Calculated properties

monolayer PtSSe on monolayer PtSe2, Se-Pt-S from the bottom, in the stacking halfway between AbC AcB and AbC BaC (stacking sequence read from the bottom up, capital letters denote anions, lattice-matched by strain) was studied in optB86b-vdW (remark: not checked against measurements; sensitive to the choice of valence shells), where its total energy minus that of the AbC AcB-stacked structure equals 26.31 meV per unit cell and its van der Waals gap (distance between facing atomic planes) equals 3.032 Å.

monolayer ZrSSe on monolayer ZrS2, S-Zr-Se from the bottom, in the stacking halfway between AbC AcB and AbC BaC (stacking sequence read from the bottom up, capital letters denote anions, lattice-matched by strain) was studied in HSE06-D3(BJ) on r²SCAN+rVV10 geometries (remark: not checked against measurements; sensitive to the layer spacing, which this method didn't relax), where its total energy minus that of the AbC AcB-stacked structure equals 18.71 meV per unit cell.